DFT results

* amorphous SiOₓ with x = 1.75 (modelled as Si40O70), one He atom, at one cell's bottleneck, in a ring of 7 Si and 7 O atoms, centred 2.07 Å from the nearest atom of the undisturbed glass, closest contact He to O 2.28 Å: PBE0-D3(BJ) on r2SCAN+rVV10 geometries (remark: not checked against measurements; the glass is a bond-switching model; a structure isn't fully relaxed) migration barrier from the lowest-energy site to the highest saddle point on the most favorable path through the glass 0.43 eV
* glassy Hf2Si2O5N2, one He atom: r2SCAN+rVV10 (remark: not checked against measurements; a learned potential made the glass; in some cells a structure isn't fully relaxed) median of ETS − E_min for diffusion over 5 cells (TS: highest point of the easiest path through the glass, min: lowest-energy site) 0.86 eV, ZPE-corrected diffusion barrier (highest point on the lowest-barrier path through the glass, relative to the most stable site, median of 5 cells) 0.90 eV
* glassy GeSe2, one HCl molecule, closest guest–host pair H···Se at 2.20 Å, in one cell's bottleneck centred 1.69 Å from the nearest atom of the glass without the guest: PBE0-D3(BJ) on r2SCAN+rVV10 geometries (remark: not checked against measurements; a learned potential made the glass; the gas only turns or shifts at the saddle; the barrier is only a lower bound for its path; a lower path may be missing; counted from a lower form of the glass; the top is approximate, as no saddle converged) migration barrier from the lowest-energy site to the highest saddle point on the most favorable path through the glass 1.11 eV
* glassy LaAlO3, one He atom: PBE0-D3(BJ) on r2SCAN+rVV10 geometries (remark: not checked against measurements; a learned potential made the glass; in some cells the top is approximate, as no saddle converged, or a lower site may be missing) median of ETS − E_min for diffusion over 5 cells (TS: highest point of the easiest path through the glass, min: lowest-energy site) 0.98 eV
* glassy TiSi2O6, one Ar atom: rev-vdW-DF2 on r2SCAN+rVV10 geometries (remark: not checked against measurements; a learned potential made the glass; in some cells counted from a lower form of the glass) median of ETS − E_min for diffusion over 5 cells (TS: highest point of the easiest path through the glass, min: lowest-energy site) 1.60 eV